First-principles data

M-phase (P21/c) HfO2 (-111) film with 6 layers of metal ions and vacuum on both sides, 2 × H2O on each surface, 2 La replacing Hf with 1 O vacancy per 44 Å², dopants in cation layer 1 by r²SCAN+rVV10 (remark: not checked against measurements; includes a lasting rearrangement of the host) => E_sol (from h-La2O3, releasing m-HfO2) -0.148 eV per La